Calculated properties

Task: estimate the rev-vdW-DF2 result for a Sb atom occupying a S lattice site in PdPtSTe (space group R3m) (sublattice concentration 1/7).
Answer: DOS near E_F (about ±0.4 eV) 0.516 states/eV per atom

Q: What does DFT (PBE) give for TiSe (titanium monoselenide) (space group Pnma)?
A: The DOS near E_F (about ±0.4 eV) is 0.619 states/eV per atom.

Task: estimate the DFT (PBE) result for Li2IrGa (space group F-43m).
Answer: DOS near E_F (about ±0.4 eV) 0.288 states/eV per atom

Q: What does r2SCAN+SOC give for Nb substituting for Ta in TaN (space group P-6m2) (under -2.4% of biaxial strain in the (0001) plane, 1 in 18)?
A: The DOS near E_F (about ±0.4 eV) is 0.030 states/eV per atom.

Task: estimate the r2SCAN meta-GGA result for cubic Laves phase HfZn2 (remark: doubtful).
Answer: DOS near E_F (about ±0.4 eV) 0.866 states/eV per atom

Q: What does r2SCAN+rVV10 give for the neutral H interstitial in hcp rhenium (48 atoms/cell)?
A: The DOS near E_F (about ±0.4 eV) is 0.725 states/eV per atom.

Task: estimate the DFT-LDA result for Sn4GeSi3 (space group Pm).
Answer: DOS near E_F (about ±0.4 eV) 0.114 states/eV per atom

Q: What does PBE+U give for C substituting for N in rock-salt TiN (space group Fm-3m) (1 in 16)?
A: The DOS near E_F (about ±0.4 eV) is 0.380 states/eV per atom.

Q: What does DFT (PBE) give for Ti2GeSi3 (space group C2)?
A: The DOS near E_F (about ±0.4 eV) is 0.363 states/eV per atom.

Task: estimate the DFT (PBEsol) result for 312 MAX phase Ti3C2Ge.
Answer: DOS near E_F (about ±0.4 eV) 0.307 states/eV per atom

Task: estimate the DFT (PBEsol) result for a neutral missing C atom (site 2 of 3) in Hf4ZrC5 (space group R-3m) (30 atoms/cell).
Answer: DOS near E_F (about ±0.4 eV) 0.156 states/eV per atom

Q: What does AM05 give for a Pb atom occupying a Ti lattice site (next to 2 C and 4 N) in Ti2CN (space group Pmmn) (25% Pb substitution)?
A: The DOS near E_F (about ±0.4 eV) is 0.370 states/eV per atom.

Task: estimate the DFT (PBEsol) result for a Pt atom occupying a Ni lattice site in NiSc (space group P4/mmm) (+3% equibiaxial strain parallel to (001), Pt doping level 12.5%).
Answer: DOS near E_F (about ±0.4 eV) 0.708 states/eV per atom

Task: estimate the PBE+D3(BJ) result for a P atom occupying a S lattice site (site 3 of 3) in TiSnS3Te (space group P3m1) (doped with 16.7% phosphorus, biaxially strained by -0.5% in the ordered crystal's own (0001) plane).
Answer: DOS near E_F (about ±0.4 eV) 0.329 states/eV per atom

Q: What does SCAN give for VWO5 (space group Pm)?
A: The DOS near E_F (about ±0.4 eV) is 0.220 states/eV per atom, the spin polarisation in the vicinity of the Fermi level is 79.05 % and the maximum local spin moment is 0.911 μ_B.

Task: estimate the r2SCAN meta-GGA result for a Cu atom occupying a Ni lattice site (site 2 of 2) in Fe2CoNi3B6 (space group Amm2) (sublattice concentration 1/6).
Answer: DOS near E_F (about ±0.4 eV) 0.311 states/eV per atom, spin polarisation in the vicinity of the Fermi level -8.25 %, net μ_spin per cell 7.284 μ_B and maximum local spin moment 1.710 μ_B

Task: estimate the r2SCAN meta-GGA result for a neutral Ni antisite on the Co site in CoNiAl2 (space group P2_1) (32 atoms/cell).
Answer: DOS near E_F (about ±0.4 eV) 0.625 states/eV per atom

Task: estimate the DFT (PBEsol) result for a neutral O self-interstitial in SrPbGe2O6 (space group P4/mmm) (30 atoms/cell) (remark: doubtful: the average over energy may be far from the value at the Fermi level itself, and can even change the other way).
Answer: DOS near E_F (about ±0.4 eV) 0.007 states/eV per atom

Q: What does DFT (PBEsol) give for a Mn atom occupying a Fe lattice site in FeNiCu (space group P3m1) (sublattice concentration 1/9)?
A: The DOS near E_F (about ±0.4 eV) is 0.898 states/eV per atom, the spin polarisation in the vicinity of the Fermi level is -33.42 %, the net μ_spin per cell is 26.87 μ_B and the maximum local spin moment is 2.409 μ_B.

Q: What does TPSS give for Cd substituting for In in Ni3InBi (space group P-6m2) (1 in 6)?
A: The DOS near E_F (about ±0.4 eV) is 0.695 states/eV per atom.

Task: estimate the BLYP result for IrPt3Si4 (space group Pm).
Answer: DOS near E_F (about ±0.4 eV) 0.230 states/eV per atom

Q: What does r2SCAN meta-GGA give for a Ga atom occupying a Ge lattice site in Sr2Ni2SiGe (space group Pmm2) (sublattice concentration 1/4)?
A: The DOS near E_F (about ±0.4 eV) is 0.768 states/eV per atom.

Q: What does GFN1-xTB (tight binding) give for a neutral Ge vacancy in germanium-I (54 atoms/cell)?
A: The DOS near E_F (about ±0.4 eV) is 0.190 states/eV per atom.

Q: What does DFT (PBEsol) give for a C atom occupying a B lattice site in RuB2-type osmium diboride (6.25% C substitution)?
A: The DOS near E_F (about ±0.4 eV) is 0.255 states/eV per atom.

Task: estimate the r2SCAN meta-GGA result for TaNbAl10 (space group P312) (remark: doubtful).
Answer: DOS near E_F (about ±0.4 eV) 0.455 states/eV per atom

Task: estimate the DFT (PBEsol) result for P substituting for C (site 3 of 4) in Zr2Ta5C7 (space group C2/m) (1 in 21).
Answer: DOS near E_F (about ±0.4 eV) 0.291 states/eV per atom

Q: What does MS2 give for a neutral B vacancy in AlB2-type HfB2 (space group P6/mmm) (24-atom cell)?
A: The DOS near E_F (about ±0.4 eV) is 0.235 states/eV per atom.

Task: estimate the r2SCAN meta-GGA result for a neutral missing Ta atom in HfTaNbC3 (space group Imm2) (30 atoms/cell).
Answer: DOS near E_F (about ±0.4 eV) 0.235 states/eV per atom

Q: What does DFT-LDA give for a neutral missing Si atom (site 2 of 14) in GeSi14C (space group P3m1) (48 atoms/cell)?
A: The DOS near E_F (about ±0.4 eV) is 0.140 states/eV per atom.

Task: estimate the BLYP result for a neutral Hf antisite on the Ta site in HfTa2NbC4 (space group C2/m) (32 atoms/cell).
Answer: DOS near E_F (about ±0.4 eV) 0.302 states/eV per atom

Task: estimate the PBE+rVV10L result for ZrCo6Ge6 (space group P-31m).
Answer: DOS near E_F (about ±0.4 eV) 0.756 states/eV per atom

Q: What does DFT-LDA give for PbSiGe2 (space group P-4m2)?
A: The DOS near E_F (about ±0.4 eV) is 0.130 states/eV per atom, the maximum zone-centre vibrational frequency of the computational cell is 353.6 cm⁻¹ and the energy of mixing ΔE_mix (reference states: SiGe and PbGe, both in space group F-43m) is 71.76 meV/atom.